Calculated properties

Formula & Space group & System & Theory & Remark & Defect formation energy [eV] \\
\hline
Zr$_{2}$Rh$_{2}$In & P4/mbm & neutral Rh$_\text{In}$, 30-site supercell, all Δμ = 0 relative to the elemental phases & GGA-PBEsol & doubtful & 0.48 \\